Simulation summary

According to DFT-PBE, Heusler Ru2MnSi (space group Fm-3m) (remark: in its own antiferromagnetic order) has a magnetization M of 0.00 μB per atom.
At the B3LYP level, orthorhombic Cr3B4 (space group Immm) (remark: in its own antiferromagnetic order) shows a magnetization M of 0.00 μB per atom.
At the r2SCAN+rVV10 level, corundum-type Ti2O3 (space group R-3c) shows a magnetization M of 0.00 μB per atom.
According to LAK, cubic perovskite barium iridium trioxide (remark: in its own antiferromagnetic order) has a magnetization M of 0.00 μB per atom. When BaIrO3 (9R, C2/m) is measured, the saturation moment per atom is 0.006 μB (single crystal, weak ferromagnetism, approximate, below Tc).